{"formula": "Ta₂Pt₂S₆TeSe", "case": "free-standing 2D crystal", "xc": "DFT-r2SCAN", "remark": "doubtful: it includes the strain energy of another functional's geometry", "energy of mixing from TaPtS3Se and TaPtS3Te as such sheets [meV/atom]": -0.859}